Calculated properties

* In₈Ga₂AsPSb₈ (C222, No. 21): DFT-PBEsol calculated bandgap 0.00 eV
* chalcopyrite AgAlS₂, under biaxial strain of +2% in the (100) plane, other dimensions fixed: DFT-PBEsol calculated bandgap 1.66 eV; vs lab value: unstrained AgAlS2 (chalcopyrite, I-42d): band gap 3.13 eV
* Sc₆In₂CN (P4/mmm, No. 123): DFT-HSE06 calculated bandgap 0.00 eV
* ordered SrTe₀.₂₅Se₀.₇₅ (I4/mmm, No. 139): DD-r²SCANH calculated bandgap 3.42 eV
* Bi₂WO₆ (Aea2, No. 41), -3% isotropic strain within the (001) plane: SCAN calculated bandgap 2.42 eV
* WMoAs2Br2 (P3m1), -2% biaxial strain in the (0001) plane: GW (G₀W₀@PBEsol) calculated bandgap 0.85 eV
* VTiSi₄ (F222, No. 22), -1.5% isotropic strain within the (001) plane: DFT-r2SCAN calculated bandgap 0.00 eV
* Ba₄YBiO₈ (Cmmm, No. 65): DFT-HSE06 calculated bandgap 3.35 eV
* AgZnGaSe₃ (Cm, No. 8), +1.5% axial strain in the [010] direction: HSEsol calculated bandgap 0.95 eV
* HfZr₂Se₆ (P-31c, No. 163), -1% isotropic strain within the (0001) plane: HSE06+D3(BJ) calculated bandgap 0.90 eV
* SrCuBr₄ (I4/mcm, No. 140): DFT (LDA) calculated bandgap 0.00 eV
* ordered ZnSe₀.₂Te₀.₈ (Cm, No. 8), ε = +3% along [001], all other strain components zero: GW (G₀W₀@r²SCAN) calculated bandgap 2.12 eV
* CrMn₂Br₆ (C2/m, No. 12): DFT-HSE06 calculated bandgap 2.29 eV
* NaGaCl₃Br (P1, No. 1): DD-RSH-CAM calculated bandgap 7.30 eV
* BeCu3S4 (P-43m): DFT-HSE06 calculated bandgap 0.00 eV
* Fe₂Si (P-3m1, No. 164): DFT-PBEsol calculated bandgap 0.00 eV
* Mg₃Y₃RhCuZn (P-62c, No. 190), under +1.12% shear between [1-100] and [11-20]: DFT-r2SCAN calculated bandgap 0.00 eV
* LuScS₂ (P-3m1, No. 164): DFT-PBEsol calculated bandgap 0.00 eV
* CaAuF5 (P-1): DFT-PBEsol calculated bandgap 2.53 eV
* NaRhBr₆ (R-3, No. 148): DFT-PBEsol calculated bandgap 0.00 eV
* C₁₀H₅ClF₂As₂OS (P-1, No. 2): DFT (LDA) calculated bandgap 1.63 eV
* CdRhCo₂C (P4/mmm, No. 123): mBEEF calculated bandgap 0.00 eV
* HfNi₄S₄ (I-42m, No. 121), under biaxial strain of +1% in the (110) plane, other dimensions fixed: PBEsol+DMFT calculated bandgap 0.00 eV
* Ga2Al4AsBi5 (P3m1), +2% biaxial strain in the (11-20) plane: DFT-PBEsol calculated bandgap 0.00 eV
* Fe3Ga2Si4 (Cmcm): DFT-HSE06 calculated bandgap 0.00 eV
* NiPdSe₂ (Pnnm, No. 58): DFT-HSE06 calculated bandgap 0.00 eV
* ordered NaSe₀.₅S₀.₅ (P6₃mc, No. 186), +1.6% isotropic strain within the (10-10) plane: GW (G₀W₀@r²SCAN) calculated bandgap 2.69 eV
* Ti₂AuAg (Pmma, No. 51): SCAN calculated bandgap 0.00 eV
* Ba₂Y₂Sn₂O (I4/mmm, No. 139), using the Ba₂Y₂Ge₂O cell parameters: r²SCAN0 calculated bandgap 0.35 eV
* Au2N2C2SO (Pm), on the lattice of Ag2N2C2SO: DSH calculated bandgap 3.71 eV
* Na₂SnBrI₃ (I4mm, No. 107): evGW0@PBEsol calculated bandgap 1.82 eV
* MgCd₄STe₄ (I-4m2, No. 119): DFT-HSE06 calculated bandgap 1.84 eV